DFT results

[r²SCAN] Sr₂Rh₄Ga₃Sn in #115: density of states within about 0.4 eV of the Fermi level = 0.440 states/eV per atom
[GGA-PBEsol] Ti₆N₂O in #162: calculated band gap = 0.0 eV
[BEEF-vdW] D03 Fe₃Si, substitutional Zr impurity at the Fe site (Zr_{Fe}) (next to 4 Fe and 4 Si), 1-in-24 replacement (remark: doubtful: it includes the strain energy of another functional's geometry): substitution energy = 1.3 eV
[r²SCAN] FrSnTe₃ in #2, substitutional In impurity at the Sn site (In_{Sn}), 1-in-6 replacement: lattice constant a = 7.890 Å, lattice constant b = 8.292 Å, lattice constant c = 8.584 Å, mean distance from the doped site to its 4 nearest neighbours = 2.828 Å, change in volume per atom = 0.254 %
[r²SCAN] Pt₂NiSi₄(112̄0) in #166, film thickness 9.4 Å: work function = 5.0 eV
[r²SCAN] Cu2Ga2Te3S in C2: volume = 25 Å³/atom
[MACE-MPA-0 (machine-learned potential)] WMo₂AlN₄ in #156: lowest optical phonon at the zone centre (negative if imaginary) = 48.83 cm⁻¹
[DD-PBE0] AgNCO in #11: calculated widest gap near the Fermi level = 5.596 eV, calculated gap between filled and empty levels = 5.596 eV
[AM05] La₃Co(001) in #62, film thickness 9.7 Å: work function = 1.5 eV
[EV93] T′-La₂CuO₄ in #139, substitutional Cl impurity at the O site (Cl_{O}) (4-fold site), 1-in-20 replacement: density of states within about 0.4 eV of the Fermi level = 0.106 states/eV per atom
[r²SCAN+SOC] ordered Ba₀.₇₅Ca₀.₂₅(110) in #123, film thickness 13.5 Å: surface energy = 0.4 J/m2
[optB88-vdW] Sr2TeH2 in I4/mmm, (100) surface, 8.2 Å film: electron affinity = 1.0 eV
[r²SCAN+SOC] HfZrBi in #107: density of states within about 0.4 eV of the Fermi level = 0.699 states/eV per atom
[r²SCAN+rVV10] MgNiO₃(0001) in #148, film thickness 4.5 Å: electron affinity = 2.8 eV
[HSE06] NaLiTe in #62, substitutional Se impurity at the Te site (Se_{Te}), 1-in-8 replacement: calculated widest gap near the Fermi level = 3.180 eV, calculated gap between filled and empty levels = 3.180 eV
[LDA (VWN)] ordered Cs₀.₅K₀.₅AgF₃ in #97: density of states within about 0.4 eV of the Fermi level = 0.262 states/eV per atom
[GGA-PBEsol] ZnB2CrO6 in R-3, neutral B on the Zn site, calculated in a cell of 40 atoms: density of states within about 0.4 eV of the Fermi level = 0.296 states/eV per atom, spin polarisation near the Fermi level = 100 %, net spin moment of the cell = 9 μB, largest spin moment on one atom = 2.083 μB
[r²SCAN] TiRu₃P₂(010) in #26, film thickness 13.6 Å: work function = 4.0 eV
[r²SCAN+D3(BJ)] ordered Zr₀.₅Ti₀.₅Si₂(100) in #51, film thickness 3.6 Å: surface energy = 1.9 J/m2
[rev-vdW-DF2] RbHg2InTe4 in I222, (010) surface, 13.2 Å film (remark: doubtful: it includes the strain energy of another functional's geometry): surface energy = 0.2 J/m2
[LDA] RbIrTe₂(112̄0) in #166, film thickness 6.2 Å: work function = 3.4 eV
[r²SCAN+rVV10] HfNi2Ru4Zn in Amm2: formation energy = -0.1 eV/atom
[GGA-PBEsol] Y₂Al(010) in #62, film thickness 10.1 Å: work function = 3.6 eV
[r²SCAN] Na₂CdSnS₄(100) in #82, film thickness 12.9 Å: surface energy = 0.4 J/m2
[SG4] Hf₂Ni₄ZnAl in #164: calculated band gap = 0.0 eV
[HSE06] Hf₉TaNb₂O₃ in #164: calculated band gap = 0.0 eV
[GGA-PBEsol] CsVS₂O₈ in #147, neutral native S interstitial (Sᵢ), 36-atom supercell (remark: doubtful): calculated widest gap near the Fermi level = 1.121 eV
[PET-OMat-S (machine-learned potential)] ZrInSeS in #160: volume = 24 Å³/atom
[GGA-PBEsol] CaMgSb₂(100) in #59, film thickness 6.5 Å: work function = 4.3 eV
[HSE06] TiRh₄Zn₂Ga in #123, neutral vacancy on the Zn sublattice (V_{Zn}) (site 2 of 2), supercell size: 32 atoms, reference: pure elements (remark: doubtful: it includes the strain energy of another functional's geometry): formation energy = 3.0 eV
[PET-OMat-S+D3(BJ) (machine-learned potential)] NaAgInGaTe4 in I-4: bulk modulus = 34 GPa
[HSE06] Sr₄SnP(101) in #123, film thickness 4.4 Å: density of states within about 0.2 eV of the Fermi level = 0.500 states/eV per atom